AuPd8Sc2 [#12]
functional: DFT-r2SCAN
interband ε2 (3 eV): 14
interband ε2 (5 eV): 7.2

ScTiFe2 [P4/mmm]
functional: DFT-r2SCAN
interband ε2 (0.5 eV): 38
interband ε2 (0.75 eV): 27
interband ε2 (1 eV): 21
interband ε2 (1.25 eV): 18
interband ε2 (1.5 eV): 19
interband ε2 (2 eV): 17

NbSn [#63]
functional: DFT-r2SCAN
interband ε2 (3 eV): 16
interband ε2 (5 eV): 12

Pd3Se4V [#215]
functional: r²SCAN+rVV10
interband ε2 (0.5 eV): 32
interband ε2 (0.75 eV): 14
interband ε2 (1 eV): 7.1
interband ε2 (1.25 eV): 7.3
interband ε2 (1.5 eV): 19
interband ε2 (2 eV): 9.2

CaGe2IrRh [#119]
functional: DFT-r2SCAN
interband ε2 (3 eV): 11
interband ε2 (5 eV): 7.3

RhSeZr3 [#63]
functional: DFT-r2SCAN
interband ε2 (3 eV): 12
interband ε2 (5 eV): 10

CaInZn10 [#47]
functional: DFT-r2SCAN
interband ε2 (0.5 eV): 105
interband ε2 (0.75 eV): 91
interband ε2 (1 eV): 61
interband ε2 (1.25 eV): 45
interband ε2 (1.5 eV): 36
interband ε2 (2 eV): 23

Ba2Bi2In3 [#12]
functional: r²SCAN+rVV10
interband ε2 (3 eV): 14
interband ε2 (5 eV): 5.8